[DFT (r2SCAN)] Sc2SeSi in Cmcm, (110) surface plane, 7.6-Å-thick slab: mean nearest-neighbour distance = 2.610 Å, slab thickness between the outermost nuclei = 6.715 Å, shortest nearest-neighbor distance = 2.501 Å